Relaxed structures from a DFT study of a free-standing (101) film of 5 cation layers cut from polar orthorhombic (Pca21) ZrO2; polar axis c, bare

They can include metastable forms, forms that only their symmetry keeps from distorting, and reference structures, such as a clean host or a free molecule. Many lattices were held, and may come from another functional. Learned potentials proposed many of the starting structures, and made any amorphous part.

A film (20 O and 10 Zr atoms), relaxed in r2SCAN+rVV10:
30
Lattice="5.0622 0 0 0 7.3253 0 0 0 22.9" pbc="T T F"
O 1.614 2.088 6.981
O 2.457 5.653 7.572
Zr 1.231 3.929 7.758
Zr 1.48 0.244 7.871
O 0.09 6.1 8.128
O 4.408 3.571 8.296
O 0.453 1.166 9.349
O 2.809 0.294 9.383
Zr 3.679 5.536 9.39
O 2.111 3.709 9.497
Zr 3.944 2.278 9.934
O 4.498 4.152 10.736
O 4.623 6.645 11.081
Zr 1.313 0.282 11.187
O 2.228 5.646 11.169
O 2.54 2.043 11.384
Zr 1.332 3.758 11.575
O 0.054 1.997 11.786
Zr 3.72 5.728 12.859
O 2.367 0.145 12.987
O 2.749 3.745 13.178
O 0.454 4.764 13.197
Zr 3.694 1.843 13.528
O 4.841 0.053 13.75
O 2.838 5.714 14.705
O 4.92 2.714 14.799
Zr 1.372 3.997 14.923
Zr 1.432 7.172 14.889
O 2.324 1.722 15.105
O 0.694 5.553 15.919

A film (20 O and 10 Zr atoms), relaxed in r2SCAN+rVV10:
30
Lattice="5.0622 0 0 0 7.3253 0 0 0 22.7" pbc="T T F"
O 1.881 5.86 6.987
O 4.497 2.918 7.272
O 1.897 1.995 7.743
Zr 1.038 0.092 7.848
Zr 0.921 4.15 7.756
O 4.697 5.762 7.94
Zr 3.524 2.351 8.935
O 4.588 0.633 9.225
O 2.382 4.234 9.243
O 2.046 7.128 9.553
O 4.941 3.829 9.715
Zr 3.701 5.887 9.662
O 2.433 2.134 10.805
Zr 1.316 3.758 11.204
O 5.046 6.128 11.166
Zr 1.28 0.442 11.497
O 2.603 5.408 11.535
O 0.163 2.068 11.893
O 2.716 0.378 12.986
Zr 3.953 5.644 13.038
O 0.542 4.4 13.147
O 3.061 3.575 13.468
O 0.212 7.297 13.458
Zr 4.132 1.859 13.759
O 2.957 5.77 14.759
Zr 1.672 0.06 14.944
Zr 1.553 4.115 14.853
O 0.694 2.212 14.957
O 3.157 1.296 15.424
O 0.713 5.673 15.713

A film (20 O and 10 Zr atoms), relaxed in r2SCAN+rVV10:
30
Lattice="5.0622 0 0 0 7.3253 0 0 0 23.2" pbc="T T F"
O 1.997 5.928 7.014
O 2.101 2.089 7.841
O 4.572 3.26 7.75
Zr 1.224 4.214 7.822
Zr 1.3 0.18 8.084
O 0.022 5.856 8.493
Zr 3.634 2.348 9.321
O 2.311 4.234 9.506
O 0.033 0.982 9.552
O 2.492 7.31 9.641
Zr 3.787 5.685 9.999
O 4.732 3.857 10.464
O 2.474 2.14 11.089
O 4.814 6.446 11.549
Zr 1.336 0.431 11.565
Zr 1.324 3.721 11.708
O 2.378 5.578 11.71
O 0.269 1.965 12.397
O 2.465 0.272 13.296
Zr 3.746 5.682 13.319
O 2.76 3.593 13.453
O 0.377 4.526 13.454
Zr 3.834 1.881 13.98
O 4.885 7.311 14.183
O 2.816 5.667 15.052
Zr 1.359 3.918 15.206
Zr 1.473 7.182 15.263
O 4.909 2.651 15.4
O 2.34 1.714 15.504
O 0.686 5.497 16.186
